Formula; Symmetry; Theory; Magnetization M [μB/atom]
ZrCr47C48; P-62m; r²SCAN; 0.00